DFT (LDA) predicts that the (110) surface of Pb2Sn2SSe3 (P4mm) (14.9 Å film) has an electron affinity χ of 4.02 eV.